Calculated properties

Compound  System  Functional  Remark  Result
glassy phosphosilicate network of composition Si₃₂P₄O₇₄ with 0.125 P atoms per Si  reaction P=O + H2O → P(OH)-OH of one molecule with one P=O bond, for one 1.45 Å P=O bond chosen for a low-energy transition state, attacked P bonded to 4 O, double-bonded O to 1 P  rev-vdW-DF2 on r2SCAN+rVV10 geometries  the same calculation in r2SCAN+rVV10 missed its lab check on reaction energies; the glass is a bond-switching model  reaction energy (from the free gas and the empty glass, negative if favourable) -0.05 eV
wurtzite GaN alloyed with Zn and Ti at 8.33% and 8.33% of the cation sites, respectively  (0001) layer biaxially strained by +2%, one quasi-random Ga₄₀Zn₄Ti₄N₄₈ structure, one polar domain  r2SCAN+rVV10  -  clamped-ion piezoelectric constant e33 -0.87 C/m²; internal-strain part of the piezoelectric constant e33 2.12 C/m²; clamped-ion elastic constant C33 410 GPa
SiF₃* on Si-terminated C54-TiSi₂(111)  -  rev-vdW-DF2  this method missed its lab check  formation energy (against HF(g), SiH4(g) and H2(g)) -4.36 eV
clean Ru(0001)  HfCl4 adsorbed on a full inhibitor layer of diethyl sulfide (bound by Et2S → C2H5S* + C2H5*; 2.5 per nm²), less one molecule per cell,, lateral cell area: 1.57 nm²  r2SCAN+rVV10  -  shortest distance from the molecule's Cl to the surface's Ru 2.45 Å; shortest distance from the molecule's Hf to an inhibitor's S 2.71 Å; shortest distance from the molecule's Hf to the surface's Ru 2.61 Å; height of the precursor's Hf above the undisturbed layer's top heavy atom -1.7 Å; net Bader charge of the adsorbed molecule -0.38 e
β-Ga₂O₃  Fe_Ga defect, 6-fold O-coordinated Ga site, mean distance 2.00 Å, total magnetic moment 4 μB for q = +1 and 5 μB for q = 0  HSE06 + one-dimensional multiphonon theory  the spin is unsure; the host also self-traps holes; from an extrapolated curve; such values missed their lab check badly, and real capture can be far faster  direct multiphonon capture cross-section at 300 K (hole capture at charge 0) 1.1e-15 cm²; direct multiphonon capture cross-section at 150 K (hole capture at charge 0) 1.4e-15 cm²; direct multiphonon capture cross-section at 450 K (hole capture at charge 0) 8.9e-16 cm²; direct multiphonon capture coefficient at 300 K (hole capture at charge 0) 6.4e-09 cm³/s; activation energy of the capture cross-section near 300 K (hole capture at charge 0) -0.01 eV
zincite (ZnO)  N_O–N_O, charge -1, spin 1/2, about Cs symmetry, nucleus: Zn with 2 N at 1.95 to 1.96 Å and 2 O at 2.01 Å, 1.95 Å from the atom with the most spin  r2SCAN on HSE06 geometries  the isotropic part lacks core polarization  isotropic ⁶⁷Zn hyperfine coupling a -77.1 MHz; axial ⁶⁷Zn hyperfine coupling b (A∥ = a + 2b) 9.85 MHz
InGaZnO₄ quenched into the amorphous state at 270 K ps⁻¹  O atom (bonded to 2 In and 2 Ga at 1.92 to 2.38 Å), quenched, defect-free, sample ID 5  r2SCAN with semicore states  such values missed their lab check; a learned potential made the glass  quadrupole coupling C_Q of ¹⁷O -2.37 MHz
splitting of a free InBr₂I molecule into neutral InBrI and Br fragments  -  r2SCAN-D4//ωB97X-D3(BJ)  not checked against measurements  bond dissociation energy at 0 K 3.10 eV
clean W(110)  surface W atom (bonded to 10 W, and to 2 C of the adsorbate; level with the adsorbate-free surface's top heavy atom) beside reacted W(CO)6 (split into C5O5W (on W) and CO (on W)), coverage = 0.88/nm2  r2SCAN ΔSCF on r2SCAN+rVV10 geometries  its lab check passed, but had no case like this; other products may be lower  core-level W 4f7/2 binding energy (from the Fermi level, calibrated to one measured line) 31.03 eV; core-level W 4f7/2 binding-energy shift (relative to the substrate's own line) -0.36 eV; initial-state part of the W 4f7/2 shift (relative to the substrate's own line) -0.27 eV; final-state (screening) part of the W 4f7/2 shift (relative to the substrate's own line) -0.09 eV
gaseous GeMe(CF3)  name: methyl(trifluoromethyl)germanium  binary-encounter-Bethe (BEB) theory on Hartree-Fock orbitals with an ωB97M-V threshold  not checked against measurements  total electron-impact ionization cross section at 10 eV 0.120 Å²; total electron-impact ionization cross section at 12 eV 0.511 Å²; total electron-impact ionization cross section at 15 eV 1.22 Å²; total electron-impact ionization cross section at 20 eV 2.81 Å²; total electron-impact ionization cross section at 30 eV 5.94 Å²; total electron-impact ionization cross section at 50 eV 8.95 Å²
clean Mo(110)  reaction ZnEt2 → C4H9Zn* + H* (by C-H scission; ZnEt2 = diethylzinc) at a full inhibitor layer of aniline (bound by aniline → C6H6N* + ½ H2; 2.6 per nm²), 1.54 nm² supercell, gas pressure 10 Pa  transition-state theory on rev-vdW-DF2//r2SCAN+rVV10  not checked against measurements; assumes that the H is carried off; its electronic state is in doubt; the inhibitors move aside, over an unknown barrier; with estimated vibrations  log10 of the net rate per site in s⁻¹, ignoring competing reactions (150 °C) -17.6; log10 of the net rate per site in s⁻¹, ignoring competing reactions (250 °C) -14.2; log10 of the net rate per site in s⁻¹, ignoring competing reactions (350 °C) -11.9
amorphous WO₃, OH coverage 4.1 nm⁻² (native WOx model)  reaction O-H* + RuO4 → O-RuO3(OH)*, 1.46 nm² supercell, gas pressure 10 Pa  transition-state theory on HSE06-D3(BJ)//r2SCAN+rVV10  r2SCAN+rVV10 missed its lab check on sticking probabilities; a lower path may exist; one patch of a glass that a learned potential made; with estimated vibrations  log10 of the rate constant of the reaction from the adsorbed state in s⁻¹ (250 °C) 0.7